DFT results

1. Mo self-diffusion along the coincidence interface of Mo(110) with N-terminated wurtzite AlN(000-1), matched at 6:5 surface cells, rotated by 19.5°, AlN strained by 1.4% and -0.6%: DFT (r2SCAN) (remark: this method missed its lab check; an idealized interface) energy required to form a Mo vacancy 0.63 eV, Mo self-interstitial atom formation energy 4.40 eV
2. the gas-phase reaction Sn(tBu)(NMe2)3 → SnH(NMe2)3 + Me2C=CH2: ωB97M(2)//PBE0-D3(BJ) (remark: not checked against measurements) single-step enthalpy barrier at 298 K 308.8 kJ/mol
3. adsorbed CH3C on Si-terminated C54-TiSi2(111): r²SCAN+rVV10//rev-vdW-DF2 (remark: the same calculation in rev-vdW-DF2 missed its lab check) ΔEf [CH4(g)/H2(g) reference] 2.11 eV
4. polar orthorhombic (Pca21) ZrO2 with N on 3.12% of the anion sites and F on 3.12% of the anion sites, stress-free, Zr32O60N2F2 cell: hybrid DFT (HSE06) (remark: not checked against measurements) VRH bulk modulus 210 GPa, shear modulus (Voigt–Reuss–Hill average) 107 GPa
5. amorphous mixed oxide of indium, gallium and zinc in the atomic proportions 1:1:4, Zn atom (bonded to 4 O at 1.93 to 2.00 Å), defect-free, quenched sample 4: LAK on r²SCAN geometries (remark: such values missed their lab check; a learned potential made the glass; the sign means little, as η is near 1) ⁶⁷Zn quadrupolar coupling constant C_Q 9.7 MHz
6. single gas-phase pair of neutral Ca and Ir atoms, lowest electronic state found, spin-unrestricted: scalar-relativistic r²SCAN 2M_S at R = 0.3 Å 1, 2M_S at R = 0.35 Å 1, 2M_S at R = 0.4 Å 1, 2M_S at R = 0.45 Å 1, 2M_S at R = 0.5 Å 1, 2M_S at R = 0.6 Å 1
7. rhodium monosilicide (RhSi) (space group Pnma), H_{i}, most stable site, H next to 3 Rh and 3 Si: DFT (r2SCAN) (remark: rough, from a coarse k-mesh) Ω_rel 2.8 Å3
8. bare W(110), tetrakis(dimethylamido)molybdenum adsorbed, 1.13 nm² cell: r²SCAN+rVV10 (remark: a lower, reacted state exists; the adsorbed molecule has a nearly broken bond) Δμ per cell on adsorption (positive for positive end outward) 1.21 e Å, adsorption-induced work function change -1.95 eV, ZPE correction to the adsorption energy 0.08 eV, harmonic ΔS of adsorption at 250 °C and 1 bar -288 J/(mol K)